Calculated properties

When Pb2NiO4 in P4_122, #91 is calculated with r2SCAN+U, the formation energy from the elements is -1.1 eV/atom.
We ran GW (G0W0 from r2SCAN) on keatite (SiO2) in P43212 and found that its theoretical energy band gap is 9.6 eV. Experimentally, SiO2 (phase not stated) has a band gap of 9.0 eV (300 K).
When V4O9 in Pnma, #62 is calculated with r²SCAN, the net spin moment is 0.2 μ_B/atom.
When K4NaBa in P4mm is calculated with revTPSS, the net spin moment is 0.0 μ_B/atom.